- Cd5ZnTe3SSe2 [Cm, no. 8]: mBEEF (remark: doubtful: it includes the strain energy of another functional's geometry) ΔH_mix relative to Cd5ZnS4Se2 (Cm) and Cd5ZnTe4Se2 (Cm) 10.72 meV per atom